Computed values

We ran PBEsol on SrReO3 (strontium rhenium oxide) (space group C2/m, monoclinic) and found that its enthalpy of formation is -2.22 eV/atom.

When Li4Tl2Al2Se5S3 (space group P1, triclinic) is calculated with PBEsol, the enthalpy of formation is -0.88 eV/atom.

We ran OFR2 on KNaCd2Sb2 (potassium sodium cadmium antimonide) (space group P-3m1, trigonal) (remark: doubtful: it includes the strain energy of another functional's geometry) and found that its enthalpy of formation is -0.39 eV/atom.

We ran PET-MAD-S 1.6 (machine-learned potential) on Mg6In2N (space group Fm-3m) and found that its enthalpy of formation is -0.35 eV/atom.

When Sb4SeSTe4 (space group Pm, monoclinic) is calculated with r2SCAN+D3(BJ), the enthalpy of formation is -0.16 eV/atom.

We ran r2SCAN on Co3NiAg2Sb8 (cobalt nickel silver antimonide) (space group Cm, monoclinic) (remark: doubtful: it includes the strain energy of another functional's geometry) and found that its enthalpy of formation is 0.04 eV/atom.

We ran SCAN on 2H-MoSSe (space group P63mc) (remark: doubtful: it includes the strain energy of another functional's geometry) and found that its enthalpy of formation is -0.82 eV/atom.

When Li4TeSeO8 (space group P2221, orthorhombic) is calculated with PBEsol, the enthalpy of formation is -1.52 eV/atom.

When Sc4GeO8 (space group C2/m, monoclinic) is calculated with r2SCAN+D3(BJ)-ATM, the enthalpy of formation is -3.32 eV/atom.

We ran optB88-vdW on Pt3Ir2Al intermetallic (space group Cmmm, orthorhombic) (remark: doubtful: it includes the strain energy of another functional's geometry) and found that its enthalpy of formation is -0.26 eV/atom.

We ran rVV10 on Hf3TiS4Se4 (space group Cm, monoclinic) and found that its enthalpy of formation is -1.42 eV/atom.

We ran r2SCAN+D3(BJ) on Mo2Re2S5Te2Se (space group Pm, monoclinic) and found that its enthalpy of formation is -0.56 eV/atom.

We ran r2SCAN on SrCo3Rh2P2 (strontium cobalt rhodium phosphide) (space group Cm, monoclinic) and found that its enthalpy of formation is -0.47 eV/atom.

We ran PET-OMAD-S (machine-learned potential) on Mg2ZrIr3 (space group Cmmm) and found that its enthalpy of formation is -0.59 eV/atom.

We ran r2SCAN+D3(BJ)-ATM on SrLaGaO4 (space group I4mm) (remark: doubtful: it includes the strain energy of another functional's geometry) and found that its enthalpy of formation is -3.04 eV/atom.

We ran r2SCAN on Ti2GaSnGe2 (titanium gallium tin germanide) (space group P1, triclinic) and found that its enthalpy of formation is -0.34 eV/atom.

We ran LDA on CaPbBi2As2O12 (space group C2, monoclinic) (remark: doubtful: it includes the strain energy of another functional's geometry) and found that its enthalpy of formation is -1.60 eV/atom.

When In2Al6AsPSb6 (space group Cm, monoclinic) is calculated with SevenNet-0 (machine-learned potential), the enthalpy of formation is -0.21 eV/atom.

When CaCu2GeSe4 (space group I-42m) is calculated with PBEsol, the enthalpy of formation is -0.60 eV/atom.

When a free-standing 2D crystal of ZrTaSn2Se8 (zirconium tantalum tin selenide) (space group P2/m, monoclinic) (1-layer slab) is calculated with MACE-MPA-0 (machine-learned potential) (remark: doubtful: it includes the strain energy of another functional's geometry), the enthalpy of formation is -0.69 eV/atom.

When Ti2Al intermetallic (space group P-62m, hexagonal) is calculated with PBEsol, the enthalpy of formation is -0.25 eV/atom.

When Pt3CuAl6 intermetallic (space group P3m1, trigonal) is calculated with optB88-vdW (remark: doubtful: it includes the strain energy of another functional's geometry), the enthalpy of formation is -0.82 eV/atom.

We ran LDA on Y2GeCl2 (space group R-3m, rhombohedral) (remark: doubtful: it includes the strain energy of another functional's geometry) and found that its enthalpy of formation is -1.81 eV/atom.

When Ba2IrZn6 intermetallic (space group P-3m1, trigonal) is calculated with LDA+SOC, the enthalpy of formation is -0.14 eV/atom.

We ran PBEsol on TiTaNb2C3 (titanium tantalum niobium carbide) (space group R3m, rhombohedral) and found that its enthalpy of formation is -0.68 eV/atom.

We ran LDA on Be2SnGeP4 (space group I-4) (remark: doubtful: it includes the strain energy of another functional's geometry) and found that its enthalpy of formation is -0.25 eV/atom.

We ran r2SCAN+rVV10 on Ge2TeSe4S2 (space group Cm) and found that its enthalpy of formation is -0.12 eV/atom.

We ran r2SCAN+SOC on Pd4Te (space group P-421c) (remark: doubtful: it includes the strain energy of another functional's geometry) and found that its enthalpy of formation is -0.19 eV/atom.

When a free-standing 2D crystal of GaSnTe (gallium tin telluride) (space group R-3m, rhombohedral) (1-layer slab) is calculated with PET-OMat-S (machine-learned potential) (remark: doubtful: it includes the strain energy of another functional's geometry), the enthalpy of formation is -0.18 eV/atom.

We ran WC on Y8FeGa2 intermetallic (space group C2/m, monoclinic) (remark: doubtful: it includes the strain energy of another functional's geometry) and found that its enthalpy of formation is -0.20 eV/atom.

We ran r2SCAN on LaCoAl intermetallic (space group C2/m, monoclinic) and found that its enthalpy of formation is -0.35 eV/atom.

When PtGe2 (space group P21/c) is calculated with HSE06 (remark: doubtful: it includes the strain energy of another functional's geometry), the enthalpy of formation is -0.39 eV/atom.